First-principles data

amorphous InGaZnO4, In atom (bonded to 5 O; 2.59 Å from the defect) at interstitial H (charge +1; as a hydroxyl; nearest metals Zn at 2.5 Å, Ga at 2.5 Å, In at 2.6 Å, In at 3.4 Å and In at 3.4 Å)
functional: r2SCAN
remark: such values missed their lab check, which had only other elements; a learned potential made the glass
¹¹⁵In NQCC (C_Q): 240 MHz
EFG asymmetry parameter η: 0.17